DFT results

## orthorhombic Pd5Pt3Si (space group No. 44)
r²SCAN results
mean distance from Pt to its 12 nearest neighbours: 2.751 Å

## MnAg4Pt4 (space group Cm)
GGA-PBEsol results
mean distance from Pt to its 12 nearest neighbours: 2.795 Å
mean distance from Ag to its 12 nearest neighbours: 2.805 Å

## monoclinic PdPt6 (space group No. 12)
GGA-PBEsol results
mean distance from Pt to its 12 nearest neighbours: 2.764 Å

## monoclinic MnCoPt6Pd2Ni2 (space group No. 6)
GGA-PBEsol results
mean distance from Pt to its 12 nearest neighbours: 2.692 Å

## Pd5PtCu4 (space group P2/m)
GGA-PBEsol results
mean distance from Pt to its 12 nearest neighbours: 2.739 Å
mean distance from Pd to its 12 nearest neighbours: 2.702 Å

## FePt2Pd2Ni3 (space group P2/m)
r²SCAN results
mean distance from Pt to its 12 nearest neighbours: 2.666 Å

## monoclinic Co8PdPtNi4 (space group No. 6)
r²SCAN results
mean distance from Pt to its 12 nearest neighbours: 2.604 Å
mean distance from Pd to its 12 nearest neighbours: 2.609 Å

## orthorhombic Ir8AgPtCu2 (space group No. 44)
r²SCAN results
mean distance from Pt to its 12 nearest neighbours: 2.719 Å

## orthorhombic Rh3NiPt3 (space group No. 63)
GGA-PBEsol results
mean distance from Pt to its 12 nearest neighbours: 2.707 Å

## Sc2Pt4Zn3 (space group C2/m)
r²SCAN results
mean distance from Pt to its 12 nearest neighbours: 2.812 Å

## monoclinic Co2Pd2PtMn4 (space group No. 12)
GGA-PBEsol results
mean distance from Pt to its 12 nearest neighbours: 2.670 Å

## Ca4IrRh2PtSi4 (space group Pm)
r²SCAN results
mean distance from Pt to its 12 nearest neighbours: 2.823 Å
mean distance from Ir to its 12 nearest neighbours: 2.817 Å

## orthorhombic NiPt3Ag5 (space group No. 44)
r²SCAN results
mean distance from Pt to its 12 nearest neighbours: 2.795 Å

## orthorhombic Ni7PtCu (space group No. 42)
r²SCAN results
mean distance from Pt to its 12 nearest neighbours: 2.555 Å

## Ti3Ru3Ir2PtSn3 (space group Imm2)
r²SCAN results
mean distance from Pt to its 12 nearest neighbours: 2.838 Å

## orthorhombic W2PdPt5 (space group No. 21)
r²SCAN results
mean distance from Pt to its 12 nearest neighbours: 2.780 Å

## monoclinic Ag3Pt2Cu3 (space group No. 12)
r²SCAN results
mean distance from Pt to its 12 nearest neighbours: 2.755 Å
mean distance from Ag to its 12 nearest neighbours: 2.755 Å

## CoPd4Pt4 (space group Cm)
GGA-PBEsol results
mean distance from Pt to its 12 nearest neighbours: 2.732 Å
mean distance from Pd to its 12 nearest neighbours: 2.733 Å

## monoclinic AgRh3Ni4Pt (space group No. 8)
r²SCAN results
mean distance from Pt to its 12 nearest neighbours: 2.653 Å
mean distance from Ni to its 12 nearest neighbours: 2.642 Å

## monoclinic Co2Fe2PdPtNi2 (space group No. 10)
GGA-PBEsol results
mean distance from Pt to its 12 nearest neighbours: 2.566 Å

## orthorhombic RuNi3Pt2 (space group No. 38)
r²SCAN results
mean distance from Pt to its 12 nearest neighbours: 2.643 Å